{"compound": "O_i near the a-HfO₂/a-InGa₃Zn₂O₈ interface", "system": "depth 1.1 Å in amorphous InGa₃Zn₂O₈ measured from interface 1, bonds to 1 Hf and 1 O in the +2 charge state and to 1 Ga, 1 Hf and 1 In in the -2 state", "method": "HSE06", "remark": "one site in one model; a metastable level; the glass itself may hold the carrier; includes a wider rearrangement of the stack; not converged with the cell's size; this method missed its lab check", "trap energy E_T − E_V for the 0/-1 transition, with respect to the a-InGa₃Zn₂O₈ valence band [eV]": 2.30, "E_CBM(a-InGa₃Zn₂O₈) − ε(0/-1) [eV]": 0.56, "trap energy E_T − E_V for the 0/-1 transition, with respect to the a-HfO₂ valence band [eV]": 1.77, "E_CBM(a-HfO₂) − ε(0/-1) [eV]": 3.78}
{"compound": "near-interface Ga dangling bond with three As back-bonds at HfO₂/GaAs(110)", "system": "1.0 Å into the GaAs from interface 2, the lower (110) face of GaAs against HfO2, total charge 0, reaction: Ga• + H2O → Ga-OH + H", "method": "r2SCAN + transition-state theory with a kT/h prefactor", "remark": "one path at one site in one model; the released atom ends up bonded, not free; the reactants have a lower arrangement; not checked against measurements", "log10 k_f (k_f in s⁻¹, ZPE-corrected) at 125 °C": 10.2, "log10 k_f (k_f in s⁻¹, ZPE-corrected) at 400 °C": 11.5}
{"compound": "Mg substitutionals on Si sites at the (113) TB in C54 TiSi₂", "system": "solute density 2.79 per nm², axis labels chosen so that a < b < c", "method": "LAK + Landauer transport", "remark": "the same calculation in r2SCAN missed its lab check on pure metals' clean boundaries; may not be converged", "Δγ_GB (specific resistance change from the clean GB) [fΩ m²]": 0.23, "resistance-area product [fΩ m²]": 1.89, "mean reflection coefficient for electrons [%]": 53.3, "Landauer conductance per unit area [×10¹⁵ S/m²]": 0.2820}
{"compound": "the aqueous oxidation of the Ge-Si bond of Ge(OH)3-SiH3 (a cluster model of SiGe) by peracetic acid with HF", "system": "3 further explicit waters, etchant at 1 mol/L, its parts already together, multistep oxidation", "method": "ωB97M-V/C-PCM//B3LYP-D4", "remark": "this method missed its lab check; the change with temperature is unreliable; ωB97M-V's barriers for Ge and SiGe are far above those from measured etch rates", "log10(k_Eyring/s⁻¹) per bond at 80 °C with 1 mol/L pre-associated etchant": 0.9}
{"compound": "gas-phase ligand-exchange reaction TaH₃Br₂ + BH₃ → TaH₄Br + BH₂Br", "method": "collision-limit rate theory on ωB97M-V//ωB97X-D3(BJ)", "remark": "not checked against measurements; no saddle was found, and the real rate may be far lower; the pair may be trapped as a complex", "log10 of an upper bound on the high-pressure-limit rate coefficient in cm³ molecule⁻¹ s⁻¹ at 100 °C": -24.1, "log10 of an upper bound on the high-pressure-limit rate coefficient in cm³ molecule⁻¹ s⁻¹ at 200 °C": -20.7, "log10 of an upper bound on the high-pressure-limit rate coefficient in cm³ molecule⁻¹ s⁻¹ at 300 °C": -18.5, "log10 of an upper bound on the high-pressure-limit rate coefficient in cm³ molecule⁻¹ s⁻¹ at 400 °C": -16.9}
{"compound": "hydroxylated monoclinic HfO2(-111), with 2.3 terminal OH and 2.3 bridging OH per nm²", "system": "recoil ejection of H from the surface, kick along the outward normal to the H atom, which has 1 H-O bond to the surface and is outermost, 1.31 nm² cell at 0 K", "method": "RPBE on r2SCAN geometries", "remark": "not checked against measurements", "unrelaxed binding energy of H (cost of removal as a neutral atom, all atoms fixed) [eV]": 4.86}
{"compound": "fluorinated α-Al2O3(1-102), with 8.2 terminal F and 8.2 bridging F per nm²", "system": "etch step *AlF + *O + HCl(g) → *AlF-Cl + *O-H (HCl splitting its H-Cl bond), at a site with one Al that starts bonded to O at 1.83, O at 1.85, O at 1.88, O at 1.94, O at 2.00 and F at 1.93 Å, 1.22 nm² cell", "method": "r2SCAN+rVV10", "remark": "not checked against measurements; the surface is metastable, as it has a lower form", "binding energy of the reactant to the surface (negative if bound) [eV]": -0.37}
{"compound": "the reaction Mo(C6H6)2(NH3)* → Mo(C6H6)(NH3)* + C6H6* on Mo/N-terminated β-Mo2N(001)", "method": "optB88-vdW//rev-vdW-DF2", "remark": "the same calculation in rev-vdW-DF2 missed its lab check; an adsorbate's ring lies on the surface, and has nearly left its metal", "activation barrier relative to the adsorbed reactant [eV]": 0.64}
{"compound": "AlN (101̄0) surface, otherwise clean", "system": "reaction SiH4(g) + NH2* → NH(SiH3)* + H2(g) (exchange with a surface group; the two bonds swap partners) at a surface Al atom, H* on an N next to the site, 1.23 nm² cell", "method": "transition-state theory on r2SCAN+rVV10", "remark": "not checked against measurements; other bonds change too", "log10 of the gas-surface reaction rate in s⁻¹ per free site at a reactant gas pressure of 1 Torr and 1100 °C": -1.6, "log10 of the gas-surface reaction rate in s⁻¹ per free site at a reactant gas pressure of 1 Torr and 1350 °C": -1.0, "log10 of the gas-surface reaction rate in s⁻¹ per free site at a reactant gas pressure of 1 Torr and 1600 °C": -0.6, "lg(k/s⁻¹), adsorbed state → TS, at 1100 °C": 7.6, "lg(k/s⁻¹), adsorbed state → TS, at 1350 °C": 8.4, "lg(k/s⁻¹), adsorbed state → TS, at 1600 °C": 9.1}
{"compound": "3C-SiC", "space_group": "F-43m", "system": "Cr on C's site, charge +2, 2 unpaired electrons, Cr relaxed off the site, like an interstitial beside a vacancy, no free-carrier scattering, 1e20 defects/cm³", "method": "HSE06 (partly with r2SCAN force constants) + T-matrix and Boltzmann transport", "remark": "the same calculation in r2SCAN missed its lab check on dopants that give free carriers; the defect's scattering is probably a little low; leaves out scattering by the defect's spin or reorientation; may not be converged in the phonon mesh; from a small supercell, whose images affect the defect strongly; the force constants are rough", "phonon thermal conductivity degradation (T = 300 K) [%]": 71, "additional thermal resistivity at 300 K [m K/kW]": 4.4}
{"compound": "alpha-quartz SiO₂", "system": "defect pair of a P dopant on a Si site and a Mg dopant on a Si site, total spin moment of 1 μB in the +2 charge state and 0 μB in the +1 charge state", "method": "HSE06", "remark": "it has rearranged away from the named sites", "transition level ε(2+/1+) measured from the VBM [eV]": 0.63, "transition level ε(2+/1+) measured down from the CBM [eV]": 7.19}
{"compound": "NbN (niobium nitride)", "space_group": "Fm3̄m, No. 225", "system": "at a constant hydrostatic pressure of 8 GPa", "method": "r²SCAN", "remark": "in r2SCAN the structure is unstable, or nearly so, even before it's strained", "lattice parameter a [Å]": 4.377, "expt.": "NbN (fcc, Fm-3m) at ambient pressure: a = 4.4 Å"}